First-principles data

When TiMo2Si2C5 in P3m1, trigonal is calculated with hybrid DFT (HSE06), the lowest ω_opt(Γ) (< 0 if imaginary) is 40.13 cm^-1. We ran rVV10 on CaGaSi in Pmmm, orthorhombic and found that its calculated band gap E_g is 0.0 eV. Measurements on CaGaSi (phase not stated) find a band gap of 0 eV (a metal, no gap). When Hg2SnSiBi4 in I-4, tetragonal is calculated with SevenNet-0 (machine-learned potential), the elastic constant C44 is 5.23 GPa, the VRH Poisson's ratio is 0.428, the v_L (polycrystal) is 2.194 km s⁻¹, the polycrystalline transverse sound velocity is 0.777 km s⁻¹ and the θ_D^el is 78.23 K. We ran mTASK on SrCa3S4 in R-3m and found that its electron effective mass is 0.44 m0. When Ta3NbNi4Ga4 in P-43m is calculated with DFT (r2SCAN), the formation energy from the elements is -0.4 eV atom⁻¹. When Cd4SeS2Te in Cm, monoclinic is calculated with HISS, the harmonic mean of the directional hole effective masses is 0.355 m0. We ran DFT (PBEsol) on NbFeNiSi2 in I-4m2 and found that its bulk modulus B_0 is 216 GPa. When NaTlS in P3m1, trigonal is calculated with MACE-MPA-0 (machine-learned potential), the volume is 29 Å³ per atom. When red ZnP2 (biaxially strained by +3% in the (001) plane) is calculated with PET-OMat-S (machine-learned potential), the strain energy is 14.18 meV/atom and the average in-plane normal stress (+ tensile, − compressive) is 3.567 GPa. We ran hybrid DFT (HSE06) on MgZn4S2Se3 in R3m, rhombohedral and found that its calculated band gap E_g is 2.6 eV. When Ti3TaN in Pm-3m (on the lattice of Hf3TaN) is calculated with DFT (LDA), the DOS within ~0.2 eV of E_F is 0.680 states/eV per atom. When w-BN in P63mc, hexagonal (+2.4% [1-100] uniaxial strain) is calculated with PBEsol on HSE06 bands + SOC, the μ_n (directional avg., T = 300 K) is 2165 cm2/V·s, the electron mobility μ_e in the loading direction at T = 300 K is 1855 cm2/V·s, the electron mobility μ_e at 300 K averaged over directions normal to the stress axis is 2319 cm2/V·s, the hole mobility at 300 K averaged over x, y and z is 675.2 cm2/V·s, the hole mobility parallel to the applied stress at 300 K is 382.0 cm2/V·s and the mean hole mobility transverse to the applied stress at 300 K is 821.9 cm2/V·s. In experiments on BN (cubic, F-43m), the hole mobility is 500 cm²/(V s) (300 K, p-type, acceptor concentration 5e18 cm-3). In experiments on unstrained BN (cubic, F-43m), the electron mobility is 200 cm²/(V s) (300 K). We ran DFT (r2SCAN) on KCuCl2 in I-42d, tetragonal (biaxially strained by +1.5% in the (001) plane) (remark: without LO-TO splitting) and found that its highest phonon wavenumber at q = 0 (without LO–TO splitting) is 258 cm^-1. We ran HSE12 on Sc6Sn2N in Fm-3m, cubic and found that its calculated band gap E_g is 0.0 eV. When ZrAu6Al in P4/mmm, tetragonal is calculated with MACE-MPA-0 (machine-learned potential), the lowest ω_opt(Γ) (< 0 if imaginary) is 33.66 cm^-1. We ran DFT (PBEsol) on HfAlC2 in P4/mmm and found that its DOS within ~0.2 eV of E_F is 0.591 states/eV per atom, its mean magnitude of the group velocity on the Fermi surface is 4.445 10⁵ m/s, its Hill shear modulus is 113.9 GPa, its polycrystalline Young's modulus (Hill) is 289.0 GPa, its elastic constant C11 is 386.5 GPa and its elastic constant C12 is 145.4 GPa.